Simulation summary

Within r²SCAN, a Si dangling bond (two O neighbors and one Si neighbor) near the interface between SiO2 and Si0.75Ge0.25(110) pseudomorphically strained to Si (1.4 Å into the amorphous SiO2 from interface 1, total charge 0, reaction: Si-Cl + H2O → Si-OH + HCl) (remark: one path at one site in one model; a higher saddle may be missing; not checked against measurements) is found to have a forward activation energy of 1.04 eV and a reverse barrier of 1.07 eV.